Computed values

V4Co5Sb5 (space group I-4), (110) surface, ending in Sb over Co, from the bulk band edges by DFT-r2SCAN => VBM depth below vacuum 4.86 eV
Bi2TeO6 (space group Cmce), (001) surface plane, terminated by a half-occupied layer of Bi2Te over O, from the bulk band edges by DFT-HSE06 => VBM depth below vacuum 5.99 eV
wurtz-stannite MgCu2SiS4 by r2SCAN with HSE06 band edges => p-type doping limit above the VBM 0.21 eV, n-type doping limit below the CBM 1.93 eV
Sc2Sr3O6 (space group I4/mmm), thulium incorporated on the strontium sublattice (TmSr), site 2a at 0 0 0, in the growth that favours it most by r2SCAN with HSE06 band edges => formation energy at the VBM for charge state +1 -3.16 eV, formation energy at the VBM for charge state 0 0.85 eV